r2SCAN ΔSCF predicts that the (As_Si + S_O) complex in quartz (silicon(IV) oxide) (P3221, trigonal) (charge +1, atom: As with 3 O at 1.69 to 1.70 Å and 1 S at 2.10 Å, part of the defect) (remark: such values missed their lab check) has an As 3d core-level shift with respect to As_Si in the +1 charge state of -0.72 eV, an initial-state As 3d binding-energy shift with respect to the As_Si defect with charge +1 of -0.49 eV and a final-state component of the As 3d CLS (vs. As_Si with q = +1) of -0.23 eV. transition-state theory on CCSD(T)//PBE0-D3(BJ) predicts that the gas-phase reaction MoO2Cl2 + H2O → MoO2Cl(OH) + HCl (remark: not checked against measurements; the barrier from the reactants' complex may be much higher) has a log10 of the pseudo-first-order rate constant in s⁻¹ at 100 Pa of co-reactant and 200 °C of -3.0, a log10 of the pseudo-first-order rate constant in s⁻¹ at 100 Pa of co-reactant and 300 °C of -1.9 and a log10 of the pseudo-first-order rate constant in s⁻¹ at 100 Pa of co-reactant and 400 °C of -1.2. optB88-vdW//rev-vdW-DF2 gives the reaction MoCp(CO)(NO)* → Mo(CO)(NO)* + (Cp)* on Mo(321) (remark: the same calculation in rev-vdW-DF2 missed its lab check; the barrier may be too low, as DFT didn't follow the whole path; the saddle is mainly another motion than the bond's breaking) a reaction barrier measured from the adsorbed reactant of 0.31 eV. r2SCAN-D4/SMD//B3LYP-D4 gives the aqueous scission of the indium–nitrogen bond in In(OH)2(H2O)-NHIn(OH)2(H2O) (a molecular model for InN) by HF in the presence of H3O⁺ (3 extra explicit H2O, [preassociated etchant] = 1 M, via initial coordination of the entering group to the metal) (remark: this method missed its lab check; includes the metal's uptake of water; the metal may hold too few waters; forms with a further bridge, which can be much lower, were left out) a Gibbs free energy of association of the separated reactants into the reactant complex at 25 °C of -115.4 kJ mol⁻¹, a Gibbs free energy of the first transition state (In-F bond formation) relative to the separated reactants at 25 °C of -93.9 kJ mol⁻¹, a Gibbs free energy of the intermediate (bond intact, new non-water ligand on the metal) relative to the separated reactants at 25 °C of -129.1 kJ mol⁻¹, a free-energy change from the separated reactants to the second transition state (In–N bond scission accompanied by hydrogen transfer) at 25 °C of -62.9 kJ mol⁻¹ and a G_rel of the product complex (25 °C, reference: infinitely separated reactants) of -116.0 kJ mol⁻¹. r2SCAN+rVV10 gives hexafluorobutadiene adsorbed on hydroxylated monoclinic HfO2(-111), with 2.3 terminal OH, 2.3 bridging OH and 2.3 H2O per nm² (associative (non-dissociative) adsorption at 0.76 nm⁻²) (remark: at best metastable, as a reacted form is lower in r2SCAN+rVV10) a deformation energy of the substrate of 0.07 eV, a deformation energy of the adsorbate of 0.02 eV, an adsorbate-surface interaction energy E_int at the adsorbed geometry of -0.85 eV and a nonlocal dispersion contribution to the adsorption energy of -0.43 eV. r2SCAN+rVV10 predicts that the reaction PH2* + H* → PH* + H2(g) (elimination from an adsorbed fragment; the group's H leaves with the other site's H) at two neighbouring rebonded atoms at a step's foot (Si-PH2 and Si-H) on Si(001)-(2×1) with SB steps having rebonded edges and H passivation away from the reaction site (cell cross-section 4.73 nm² parallel to the surface) (remark: not checked against measurements; the path's product lies well above the lowest) has a net reaction energy to the desorbed, separated products of 2.36 eV, a reaction energy ΔE before by-product desorption, products adsorbed of 2.34 eV and an E_des of the gaseous product of 0.02 eV. r2SCAN + transition-state theory with a kT/h prefactor gives a regular O atom near the interface of amorphous SiO2 on amorphous InGaZnO4 (5.6 Å into the amorphous SiO2 from interface 1, total charge +1, reaction: O-H → H on another O, sought towards the channel's middle) (remark: one path at one site in one model; not checked against measurements) an order of magnitude, log10(k/s⁻¹), of the forward rate with zero-point vibrational energy correction at 125 °C of 10.2 and an order of magnitude, log10(k/s⁻¹), of the forward rate with zero-point vibrational energy correction at 400 °C of 11.6. r2SCAN predicts that the La_Zr defect in hafnium zirconate (Pc, monoclinic) (ordered alloy, lowest-energy configuration for each charge state) (remark: not checked against measurements) has a lowest principal value of the elastic dipole tensor for q = -1, EF = E_VBM (positive = expansive) of 14.1 eV, a middle principal elastic dipole moment at charge -1, Fermi level at VBM (sign convention: positive expands the crystal) of 18.0 eV and a maximum principal elastic dipole, charge -1, EF − E_VBM = 0 (positive for expansion) of 23.9 eV. rev-vdW-DF2 gives NH2NH adsorbed on Ru(0001) precovered with 1.9 chd per nm² (1.59 nm² cell, chd: 1,3-cyclohexadiene) a shortest adsorbate-to-substrate N–Ru bond distance of 2.12 Å, a length of the N–H bond in the adsorbed state of 1.03 Å and an intra-adsorbate N–N bond length of 1.45 Å. r2SCAN predicts that the (Cl_O + O_i) complex in alpha-aluminium oxide (net charge +1 e) has a q_Bader(Al) for one atom 1.4 Å from the defect center of 2.49 e, a q_Bader(O) for one atom 1.4 Å from the defect center of -0.83 e, a q_Bader(O) for one atom 1.7 Å from the defect center of -0.94 e, a q_Bader(Al) for one atom 2.2 Å from the defect center of 2.49 e, a q_Bader(O) for one atom 2.2 Å from the defect center of -1.67 e and a q_Bader(O) for one atom 2.3 Å from the defect center of -1.67 e. r2SCAN gives an O atom (bonded to 2 In and 1 Ga; 3.16 Å from the defect) at interstitial H (charge +1; as a hydroxyl; nearest metals In at 2.6 Å, In at 2.6 Å, In at 2.7 Å, In at 3.1 Å and In at 3.3 Å) in a-In–Ga–Zn–O with cation ratio In:Ga:Zn = 3:1:2 (remark: not checked against measurements; a learned potential made the glass; without the cell's charged background, about 0.2 eV higher per unit of positive charge; with the core hole its sign may differ) an initial-state ΔBE(O 1s) vs. the O mean in the defect-free film of 0.08 eV and a change in the atom's initial-state O 1s binding energy on introducing the defect of 0.01 eV. PBEsol on rescaled r2SCAN geometries predicts that a free-standing [111] nanowire (d = 1.07 nm) of nickel monoaluminide (Pm-3m, cubic) (38-atom Al19Ni19 repeat unit) (remark: not checked against measurements) has an excess energy with respect to bulk at 0 K of 0.568 eV/atom and an excess energy per unit nominal surface area at 0 K of 2.08 J m-2.